r2SCAN+D3(BJ) gives InAlN2 [P4/mmm] a calculated bandgap energy of 1.7 eV. Measurements on Al0.5In0.5N (alloy, wurtzite, P63mc) find an optical gap of 2.56 eV (film, sputtered on sapphire, degenerate n-type 10^20-10^21 cm-3, Burstein-Moss shifted).

GGA-PBEsol predicts that the (11-20) surface of In2PSb [R3m] (6.5 Å film) has an electron affinity (EA) of 4.6 eV.

r2SCAN+D3(BJ) predicts that the (111) facet of Au [Fm-3m] (21.2 Å film) (remark: doubtful: it includes the strain energy of another functional's geometry) has a specific surface energy of 1.2 J/m2. As measured, Au (Fm-3m) has a mean surface energy of 1.35 J/m² (solid-vapor).

PET-MAD-S 1.6 (machine-learned potential) gives CSn7 [P-43m] a V/N of 29 Å3/atom.

RPBE gives C11b AlCr2 [I4/mmm] a DOS near EF (about ±0.2 eV) of 0.850 states/eV per atom and a mean Fermi velocity ⟨vF⟩ of 2.754 10⁵ m/s.

GGA-PBE predicts that a neutral S-site vacancy (V_S) in CaS [I4/mmm] (under -1.5% of biaxial strain in the (001) plane, 32-atom cell) has a mean outward relaxation of the nearest neighbours around the defect of -0.016 Å and a displacement d_max of the most displaced host atom of 0.026 Å.

GGA-PBE predicts that Ga on the Mg site (Ga_Mg) in Ni2MgO4 [I4_1/a] (1 in 4) has a total magnetic moment per cell of 8.999 Bohr magnetons and a maximum site-projected spin moment of 0.883 Bohr magnetons.

GGA-PBE gives a neutral Al-site vacancy (V_Al) (site 3 of 3) in AlGaP2 [P3m1] (36-atom cell, from the pure elements) (remark: doubtful: it includes the strain energy of another functional's geometry) a defect formation enthalpy ΔHf of 4.8 eV.

GGA-PBE predicts that the (100) surface of monoclinic AlNbO4 [C2/m] (5.8 Å film) has a calculated bandgap energy of 3.6 eV.

r2SCAN+rVV10 predicts that RuPt [P-6m2] (remark: doubtful: it includes the strain energy of another functional's geometry) has an E_form of 0.1 eV atom⁻¹.

GGA-PBEsol gives the (110) surface of Li2ClF [P4/mmm] (16.5 Å film) a specific surface energy of -0.2 J/m2.

GGA-PBE predicts that Li2NbBiO6 [R3] has an electron effective mass of 0.67 m0.